{"formula": "clean Cu(111) surface", "case": "surface Cu atom (bonded to 9 Cu, and to Bi of the adsorbate; level with the adsorbate-free surface's top heavy atom; one of 3 alike) beside reacted BiCl3 (split into Bi (on Cu) and 3 × Cl (on Cu)), at a coverage of 1.14/nm²", "xc": "PBEsol ΔSCF on r2SCAN+rVV10 geometries", "remark": "its lab check passed, but had no case like this; other products may be lower", "core-level Cu 2p3/2 binding energy (from the Fermi level, calibrated to one measured line) [eV]": 932.86, "core-level Cu 2p3/2 binding-energy shift (relative to the substrate's own line) [eV]": 0.05}